DFT results

DFT-r2SCAN run on ScZr3N4 (space group Pm-3m) finished: net magnetization = 0.00 Bohr magnetons per atom
r2SCAN+rVV10 run on potassium lithium sulfide (KLiS) (space group P63/mmc) finished: net magnetization = 0.00 Bohr magnetons per atom